Crystal  System  Method  Remark  Result
gaseous WSF⁺  triplet, cation of: fluorosulfidotungsten  PBE0-D3(BJ)//ωB97X-D3(BJ)  the singlet is spin-contaminated, so the true gap is probably about twice this  E_el(S = 0) − E_el(S = 1) 0.32 eV
amorphous In-Ga-Zn oxide (In:Ga:Zn = 2:1:2)  O atom (bonded to 1 In, 1 Ga and 1 Zn; 2.68 Å from the defect) at interstitial H (charge -1; as H on metal; nearest metals In at 1.8 Å, In at 2.0 Å, In at 3.0 Å, Ga at 3.0 Å and Zn at 3.2 Å)  LAK on r2SCAN geometries  such values missed their lab check; a learned potential made the glass; usually not the lowest form at this charge  oxygen-17 quadrupolar coupling C_Q -5.25 MHz